DFT results

* Zn3Al2O6 (No. 160), neutral interstitial Al, pure-element reservoirs, 44-atom supercell: MACE-MPA-0 (machine-learned potential) defect formation energy 2.89 eV
* MgPb2Sn2Se5 (No. 44), neutral Se-on-Pb antisite defect (site 2 of 2), pure-element reservoirs, 30-atom supercell: PET-MAD-S 1.6 (machine-learned potential) defect formation energy 2.14 eV
* InSiTe3, neutral Te vacancy in a sheet, pure-element reservoirs, 30-atom supercell: SCAN+rVV10 (remark: doubtful: it includes the strain energy of another functional's geometry) defect formation energy 1.46 eV
* MgAu2Bi (P4/mmm), neutral Mg-on-Au antisite, 32-atom cell, from the pure elements: HSE06 (remark: doubtful: it includes the strain energy of another functional's geometry) defect formation energy 0.12 eV
* MgZnAl (No. 157), neutral Zn vacancy (next to 6 Al and 3 Mg), pure-element reservoirs, 27-atom supercell: r2SCAN defect formation energy 1.01 eV
* SrAgIn2 (Cmcm), neutral Sr vacancy, 32-atom cell, from the pure elements: MACE-MPA-0 (machine-learned potential) defect formation energy 1.93 eV
* ordered CdS0.625Se0.125Te0.25 (No. 25), neutral Se-on-Te antisite defect, pure-element reservoirs, 32-atom supercell: MACE-MPA-0 (machine-learned potential) defect formation energy -0.36 eV
* PtNi5GeSi5 (No. 6), neutral Ni vacancy (site 3 of 5), pure-element reservoirs, 24-atom supercell: r2SCAN defect formation energy 1.61 eV
* Mg2Sc3Ag3 (No. 12), neutral Sc vacancy (next to 8 Ag and 6 Sc), pure-element reservoirs, 32-atom supercell: PBEsol (remark: doubtful: it relaxed to a cell whose proportions differ from the given one's by over 8%) defect formation energy 1.65 eV
* KLaTi2O6 (No. 12), neutral O vacancy (2-fold site), pure-element reservoirs, 30-atom supercell: MACE-MPA-0 (machine-learned potential) defect formation energy 5.76 eV
* GaGeSe (No. 166), neutral Ga-on-Ge antisite defect, pure-element reservoirs, 24-atom supercell: PET-OMat-S+D3(BJ) (machine-learned potential) defect formation energy 0.52 eV
* In5Ga2P4As3 (Cm), neutral P vacancy (site 4 of 4), 42-atom cell, from the pure elements: r2SCAN+rVV10 defect formation energy 3.00 eV
* GeP, neutral Ge-on-P antisite defect in a sheet, supercell of 48 atoms, under phosphorus-rich conditions: PBEsol (remark: doubtful: a missing or small moment may come from starting with too little spin, or none) defect formation energy 1.25 eV
* CaRhZn (No. 12), neutral Ca vacancy, pure-element reservoirs, 36-atom supercell: HSE06 (remark: doubtful: it includes the strain energy of another functional's geometry) defect formation energy 1.16 eV
* Ta4Cu3 (P6/mmm), neutral Cu vacancy, 28-atom cell, Cu-rich: PBEsol defect formation energy 2.28 eV
* Sc7P3 (No. 186), neutral Sc vacancy (site 1 of 3), supercell of 40 atoms, under scandium-rich conditions: PBEsol defect formation energy 2.57 eV